Calculated properties

At the DFT-HSE06 level, ZnInAlSeS3 (P1, No. 1) shows a computed VBM–CBM gap of 2.97 eV. According to PBEsol+D3(BJ), rhombohedral Bi2Te3 (R-3m, No. 166) (pressurized to 6 GPa) has a computed VBM–CBM gap of 0.26 eV. Experimentally, Bi2Te3 (tetradymite-type, R-3m) at ambient pressure has a band gap of 0.13 eV (300 K).